Calculations on an O atom occupying a S lattice site (OS) in tantalum disulphide in R-3m (O doping level: 5.56%) with TM (remark: doubtful: a reported test of magnetic order or of stability may not show what is said of it) yield a density of states within about 0.4 eV of the Fermi energy of 0.372 states/eV per atom.
Calculations on a neutral Ni-on-Co antisite (NiCo) (next to 7 Co, 1 Mo, 1 Ni and 3 Ta) in Co8MoNiTa2 in P3m1 (relative to the pure elements, supercell of 36 atoms) with PET-OMat-S (machine-learned potential) yield an energy of formation of -0.09 eV.
With DFT (r2SCAN), we obtain for IrSiTi in P31m a density of states within about 0.4 eV of the Fermi energy of 0.574 states/eV per atom.
Calculations on a film with its surfaces parallel to the (11-20) planes of Ga4N3P (around 8 Å in thickness, indices relative to the ordered structure's axes) with hybrid DFT (HSE06) (remark: doubtful: this k-mesh is coarse for a metal) yield a VBM depth below vacuum of 5.21 eV.
With DFT (PBEsol), we obtain for the (100) surface of Ca2MgNi2 in Immm (10.3 Å film) (remark: doubtful) a density of states within about 0.2 eV of the Fermi energy of 0.515 states/eV per atom.
With DFT (r2SCAN), we obtain for Mn substituting for Co (site 1 of 2) in Co4NiSi10 in I4/mmm (25% Mn) a density of states within about 0.4 eV of the Fermi energy of 0.256 states/eV per atom, a spin polarization near the Fermi level of -9.30 %, a total spin moment per cell of 2.528 μ_B and a largest on-site spin moment of 2.645 μ_B.
Calculations on YZn2Al2 in I4/mmm with r2SCAN+D3(BJ) yield a density of states within about 0.4 eV of the Fermi energy of 0.256 states/eV per atom.
With r2SCAN+SOC, we obtain for GaIr3Sc2 in P-3m1 a density of states within about 0.4 eV of the Fermi energy of 0.200 states/eV per atom.
With DFT (PBEsol), we obtain for AuCa2Sr in P4mm an E_form of -0.38 eV/atom.
With DFT-LDA, we obtain for the AlRh2Ta(100) surface in I4/mmm (10.1 Å thick) a WF of 4.86 eV.
Calculations on a neutral As interstitial in In5GaAs5Sb in Cm (36-atom cell, from the pure elements) with r2SCAN+rVV10 (remark: doubtful: it includes the strain energy of another functional's geometry) yield an energy of formation of 2.26 eV.
With r2SCAN+D3(BJ), we obtain for the CaO2Zn(10-10) surface in P3121 (15.7 Å thick) a conduction band minimum below the vacuum level of 2.06 eV.
Calculations on a neutral Pd vacancy (site 1 of 2) in Pd3NiS4 in P42/m (32-atom cell, from the pure elements) with r2SCAN+rVV10 yield an energy of formation of 2.64 eV.
With hybrid DFT (HSE06), we obtain for a neutral Ni-on-Cu antisite (NiCu) (site 2 of 2) in Al2Cu2IrNiTi2 in P-4m2 (relative to the pure elements, supercell of 32 atoms) (remark: doubtful: it includes the strain energy of another functional's geometry) an energy of formation of -0.51 eV.
With DFT (r2SCAN), we obtain for As5Ga7Sb2 in P1 a lattice parameter a of 4.105 Å, a b of 7.104 Å and a lattice parameter c of 12.29 Å.
Calculations on S3SeSnV in Ima2 with hybrid DFT (HSE06) yield a calculated energy band gap of 0.00 eV.
Calculations on Mn substituting for Cu in Cu2Al2S3Se in C2 (1 in 8) with r2SCAN+rVV10 yield a substitution energy of 0.67 eV.
Calculations on PtAu5Zn2 in R-3m (far pair) with DFT-LDA yield a density of states within about 0.4 eV of the Fermi energy of 0.352 states/eV per atom.
Calculations on a Mo atom occupying a Nb lattice site (MoNb) in CN2NbTa2 in P3m1 (substitution level 1/4) with hybrid DFT (HSE06) yield a substitution energy of 0.43 eV.
With r2SCAN+SOC, we obtain for a Cd atom occupying an Al lattice site (CdAl) in Al3RuSc2 in P63/mmc (Cd doping level: 16.7%) (remark: doubtful: the average over energy may be far from the value at the Fermi level itself, and can even change the other way) a density of states within about 0.4 eV of the Fermi energy of 0.598 states/eV per atom.
With DFT (PBEsol), we obtain for the CaPb2Te3(11-20) surface in P-3m1 (11.3 Å thick) a specific surface energy of 0.51 J/m².
With TASK, we obtain for AuCuS4 in P2/c a calculated energy band gap of 0.32 eV.
Calculations on Ga2AlAsTe3 in Cm with DFT (PBEsol) yield an E_form of -0.31 eV/atom.
Calculations on the Ge2NbSi2Ti(100) surface in C2 (6.4 Å thick) with DFT (PBEsol) yield a specific surface energy of 1.95 J/m².
Calculations on Zn substituting for Sc in thortveitite (Sc2Si2O7) in C2/m (1 in 6) with DFT (PBEsol) yield a total spin moment per cell of 0.999 μ_B and a largest on-site spin moment of 0.117 μ_B.
With DFT (PBEsol), we obtain for AuBaGa2Mg in Imm2 an E_form of -0.52 eV/atom.
With DFT (PBEsol), we obtain for a neutral missing La atom (VLa) (site 1 of 2) in C-type lanthanum sesquioxide (in the lanthanum-rich limit, using a cell of 40 atoms) an energy of formation of 13.09 eV.
Calculations on rock-salt lanthanum monosulphide with DFT (PBEsol) yield a density of states within about 0.4 eV of the Fermi energy of 0.543 states/eV per atom.
With hybrid DFT (HSE06), we obtain for SrMnTeO6 in P312 a lattice parameter a of 5.065 Å, a lattice parameter c of 5.427 Å, a volumetric mass density of 5.042 g/cm3, an average nearest-neighbor distance of 1.970 Å and a separation of the closest pair of atoms of 1.896 Å.
Calculations on SeTe2Zn3 in Cc with DFT (PBEsol) yield an average volume per atom of 25.9 Å3/atom.
With DFT (r2SCAN), we obtain for the (010) surface of NiAgSe3 in C2/m (5.8 Å film) a calculated energy band gap of 0.00 eV.
With DFT (r2SCAN), we obtain for a neutral Mg vacancy in Mg2Sc2Cu in I4/mmm (25-atom cell) (remark: doubtful: the average over energy may be far from the value at the Fermi level itself, and can even change the other way) a density of states within about 0.4 eV of the Fermi energy of 0.763 states/eV per atom.